First-principles data

crystal, symmetry, functional, magnetic moment [μ_B/atom]
Ti2ReB2, P4/mbm, r2SCAN meta-GGA, 0.00